Simulation summary

At the r2SCAN+rVV10 level, amorphous SiO₂ bearing 4.1 Si-CH₃ per nm², with adsorbed GeH₄ (undissociated, 0.69 molecules/nm²) (remark: one small patch, and a learned potential made the glass) shows a shortest nonbonded distance from adsorbate Ge to surface O of 3.39 Å and a largest change in Ge-H bond length on adsorption of 0.005 Å.
At the HSE06 level, wurtzite GaN with Mg on 4.17% of the cation sites and Ta on 2.08% of the cation sites (stress-free, one quasi-random Ga45Mg2TaN48 cell, single domain) (remark: not checked against measurements) shows an elastic constant C11 of 352 GPa, an elastic constant C12 of 132 GPa, an elastic constant C13 of 98 GPa, an elastic constant C33 of 375 GPa and an elastic constant C44 of 96 GPa.
According to r²SCAN, t-phase ZrO₂ (space group P42/nmc) with 6.25 cation% La and 6.25 cation% Ta (fully relaxed Zr₂₈La₂Ta₂O₆₄ supercell, one special quasi-random structure) (remark: not checked against measurements) has a shortest edge of the pseudocubic cell of 5.126 Å, a middle edge of the pseudocubic cell of 5.131 Å and a longest edge of the pseudocubic cell of 5.275 Å.
At the ωB97M-V//ωB97X-D3(BJ) level, dissociative ionization of gaseous SnFCl₂ into SnFCl + Cl⁺ + 2 e⁻ by electron impact (remark: not checked against measurements) shows a thermochemical threshold energy at 0 K of 14.70 eV.
At the DD-PBE0 level, O at an interstitial site in amorphous In-Ga oxide (In:Ga = 3:1 at. ratio) (site geometry at q = 0: peroxide, O(1)–In 2.12, 2.24 Å, O(2)–In 2.20, 2.28 Å, E_F = E_C, ½O₂ reference) (remark: a learned potential made the glass; not checked against measurements, and a related check on crystals missed; a single hole may be bound too weakly; one site in one model) shows a formation energy (charge -1) of 0.56 eV.
According to r2SCAN+rVV10, the etch step (*Si)2(*SiH)SiH + HF(g) + H2O(g) → (*Si)(*SiH)SiHF + *SiH + H2O(g) (HF breaking the Si-Si back bond, with H2O as the proton's relay) on Si(100)-(2×1):H with one H on each dimer atom (surface unit cell of 1.18 nm²) (remark: this method missed its lab check on barriers) has an activation barrier (from the adsorbed state) of 1.50 eV, a transition-state energy (relative to the separated reactants) of 0.71 eV and a reverse barrier (from the adsorbed products) of 1.58 eV.
According to r2SCAN+rVV10, free-standing 2H-WSe₂ monolayer with an adsorbed Se atom (remark: not checked against measurements) has a binding energy of the free neutral atom to the sheet (positive if bound) of 1.26 eV.
At the r2SCAN+rVV10 level, the band of the N-H stretch of hydrogen-bonded NH2 bonded to two Si (the higher in wavenumber of 2 such; one mode per cell) at the reacting site after the step N-H* + MoF6 → N-MoF5* + HF on NH₂/NH-terminated β-Si₃N₄(0001) (6.0 NH₂ nm⁻², 6.0 NH nm⁻²) (1.5 nm² supercell) (remark: such values missed their lab check in r2SCAN+rVV10; the product may have lower forms) shows a harmonic wavenumber of 3005 cm-1 and a harmonic wavenumber with D in place of H of 2195 cm-1.